Calculated properties

We ran r2SCAN+rVV10 on the (211) surface of Hg2Ir2O7 (space group Fd-3m) and found that its vacuum work function is 6.05 eV.